trigonal ordered Ti0.5Zr0.5Se0.5Te1.5 (No. 156), keeping the TiMoSeTe3 lattice / r2SCAN+rVV10 / mean nearest-neighbour distance 2.730 Å / ⟨dNN⟩ (Zr site, 6-fold coordination) 2.761 Å
Al3PSb2 (I-4m2), -4.5% biaxial strain in the (001) plane, other dimensions held / DFT (r2SCAN) / mean nearest-neighbour distance 2.466 Å / shortest Al–X distance (X in the first shell) 2.369 Å / longest Al bond length in the first coordination shell 2.567 Å
orthorhombic nickel germanide, -3% (001) biaxial strain, out-of-plane dimension fixed / DFT (r2SCAN) / mean nearest-neighbour distance 2.289 Å / shortest Ni–X distance (X in the first shell) 2.289 Å / longest Ni bond length in the first coordination shell 2.796 Å
CuPt-ordered Ga0.5Al0.5As, +1.5% (0001) biaxial strain, out-of-plane dimension fixed / DFT (r2SCAN) / mean nearest-neighbour distance 2.470 Å / shortest As–X distance (X in the first shell) 2.470 Å / longest As bond length in the first coordination shell 2.489 Å
cubic Sr2TiPbO6 (No. 225), keeping the Ba2TiPbO6 lattice / DFT (r2SCAN) / mean nearest-neighbour distance 2.183 Å / ⟨dNN⟩ (Sr site, 12-fold coordination) 2.925 Å
SrCaZn2Cl8 (I-4), +3.6% shear strain between [001] and [110] / DFT (r2SCAN) / mean nearest-neighbour distance 2.387 Å / shortest Ca–X distance (X in the first shell) 2.842 Å / longest Ca bond length in the first coordination shell 3.065 Å
trigonal B3As2Sb (No. 156), -2.25% (10-10) biaxial strain, out-of-plane dimension fixed / DFT (r2SCAN) / mean nearest-neighbour distance 2.058 Å / shortest As–X distance (X in the first shell) 2.015 Å / longest As bond length in the first coordination shell 2.118 Å
orthorhombic Nb2S5 (No. 43) / DFT-PBEsol / mean nearest-neighbour distance 2.263 Å / unit-cell parameter a 9.334 Å / length of lattice vector b 20.76 Å / lattice parameter c 8.055 Å / mean first-shell distance ⟨R⟩ for the S site 2.317 Å